CdI2-type hafnium diselenide by DFT-LDA -> lowest optical-branch frequency at the BZ center (negative for an imaginary mode) 103.2 cm⁻¹
Mg1 Se2 Zn1 (P3m1), +1.5% uniaxial strain along [11-20] by DFT (PBE) -> lowest optical-branch frequency at the BZ center (negative for an imaginary mode) 53.30 cm⁻¹, mean electronic dielectric constant ε∞ 5.883, directionally averaged long-wavelength refractive index 2.425